{"formula": "YBS3", "sg": "P2_1/c, no. 14", "xc": "HSE", "calculated band gap [eV]": 2.86}
{"formula": "β-selenium dioxide", "xc": "r2SCAN+rVV10", "density [g/cm³]": 4.41, "cohesive energy [eV/atom]": 3.55, "measured": "SeO2 (selenolite, P42/mbc): density = 4.162 g/cm³"}
{"formula": "K-Pt-Zn compound KPt2Zn", "sg": "R-3m, no. 166", "xc": "r2SCAN+rVV10", "calculated band gap [eV]": 0.00}
{"formula": "double perovskite Sr2FeSbO6", "sg": "P2_1/c, no. 14", "xc": "r2SCAN+U", "largest atomic moment [μB]": 4.01, "lead of parallel spins over the best other order [meV per magnetic atom]": -42}
{"formula": "monoclinic HfO2", "sg": "P21/c", "xc": "DD-r2SCANH with spin-orbit coupling", "excess of the least direct gap over the band gap by DD-r2SCANH [eV]": 0.07}
{"formula": "thallium lead bismuth fluoride (TlPbBiF6)", "sg": "P-3, no. 147", "xc": "r²SCAN", "volume [Å³/atom]": 15.9}
{"formula": "cesium bismuth fluoride (Cs2BiF5)", "sg": "I4mm, no. 107", "xc": "HSE", "calculated least direct gap [eV]": 6.41}
{"formula": "2H-tungsten diselenide", "xc": "HSE", "calculated band gap [eV]": 1.45, "measured": "band gap = 1.22 eV (indirect)"}
{"formula": "ScVBO4", "sg": "Pnma", "xc": "HSE", "volume [Å³/atom]": 9.9}
{"formula": "KMnCl3 (potassium manganese chloride)", "sg": "Pm-3m, no. 221", "xc": "r2SCAN+U+rVV10", "net magnetic moment [μB/atom]": 0.00}
{"formula": "MgBe2BP2O8(PO4)", "sg": "C2, no. 5", "xc": "HSE", "volume [Å³/atom]": 10.8}
{"formula": "BaFeGaSe4", "sg": "P1", "xc": "r2SCAN+rVV10", "formation energy [eV/atom]": -1.12}
{"formula": "Li3CrH2O2", "sg": "Cmmm, no. 65", "xc": "PBE0", "calculated least direct gap [eV]": 5.19, "density [g/cm³]": 2.78}
{"formula": "TlAlSi2Te6", "sg": "P1, no. 1", "xc": "HSEsol", "calculated band gap [eV]": 2.00}
{"formula": "Nb5Si3 (pentaniobium trisilicide)", "sg": "I4/mcm, no. 140", "xc": "GGA-PBE", "net magnetic moment [μB/atom]": 0.00}
{"formula": "CsV2HS2", "sg": "P4/mmm, no. 123", "xc": "r2SCAN+rVV10", "density [g/cm³]": 4.39}